Calculated properties

| compound | symmetry | system | method | remark | result |
|---|---|---|---|---|---|
| trigonal Ag3Mg2Li | P-3m1 | - | LDA | - | formation energy -0.3 eV per atom |
| trigonal In2BAs3 | P3m1 | (11-20) face, film thickness 4.0 Å | PBEsol+D3 | doubtful: it includes the strain energy of another functional's geometry | surface energy 0.4 J/m² |
| tetragonal RuNi | P4/mmm | (110) face, film thickness 10.9 Å | r²SCAN | - | calculated band gap 0.0 eV |
| L12 Ni3Fe | Pm-3m | (111) surface, 8.2 Å film | WC | doubtful: it includes the strain energy of another functional's geometry | surface energy 2.3 J/m² |
| orthorhombic NiTiSi | Pnma | (001) face, film thickness 10.5 Å | GGA-PBEsol | - | work function 3.7 eV |
| cubic Hf4C3N | Pm-3m | Se_{C} defect, substitution level 1/12 | GGA-PBE | - | density of states within about 0.4 eV of the Fermi level 0.190 states/eV per atom |
| Ti2RuNiSi2 | R-3m | neutral Ru-on-Si antisite, 24-atom cell, from the pure elements | MACE-MPA-0 (machine-learned potential) | - | formation energy 0.5 eV |
| MoWTeSe3 | - | ultrathin sheet | GGA-PBEsol | doubtful | electron affinity 3.6 eV |